Calculated properties

DD-RSH-CAM gives Cd_{Si} in orthorhombic Si2CN4 (Aea2) (remark: a further charge may be stable; the carriers may be the host's own; a charge may not be stable) a lowest stable net charge of -4 e.